First-principles data

crystal	symmetry	case	method	remark	result
SrInTaO₅	#15	holes	r2SCAN with spin–orbit coupling	-	thermopower S with 1e+18 carriers/cm³ at 600 K 762 μV K⁻¹; thermopower S with 1e+19 carriers/cm³ at 600 K 564 μV K⁻¹; thermopower S with 1e+20 carriers/cm³ at 600 K 366 μV K⁻¹; thermopower S with 1e+21 carriers/cm³ at 600 K 171 μV K⁻¹
Al₂SeS₂	#12	-	r2SCAN+rVV10	without LO-TO splitting	top zone-centre optical mode 503 cm-1
AgCuTiTe₃	#12	holes	HSE06 with spin–orbit coupling	-	max. power factor/τ (T = 300 K) 9.4 ×10¹⁰ W/(m K² s); max. power factor/τ (T = 600 K) 19 ×10¹⁰ W/(m K² s); max. power factor/τ (T = 900 K) 29 ×10¹⁰ W/(m K² s)
Ni(VO)₂(PO₄)₂	#14	at a temperature of 300 K	r2SCAN+U	-	phonon frequency below which 50% of the heat is carried 70 cm-1; phonon frequency below which 90% of the heat is carried 214 cm-1
NaCdVO₄	#63	at a temperature of 300 K	r²SCAN	-	wavenumber below which modes carry 50% of the heat in a polycrystal with 100 nm grains 73 cm-1; wavenumber below which modes carry 90% of the heat in a polycrystal with 100 nm grains 342 cm-1
MgGa₂Te₄	#121	-	r²SCAN	signs depend on the cell's orientation	d14 (SHG) -67.3 pm/V
C₆H₁₂N₂S₂	#14	-	r2SCAN+rVV10	without LO-TO splitting	top zone-centre optical mode 3347 cm-1
ScAlO3	P21/m	at 300 K	r²SCAN	-	phonon frequency below which 50% of the heat is carried 97 cm-1; phonon frequency below which 90% of the heat is carried 253 cm-1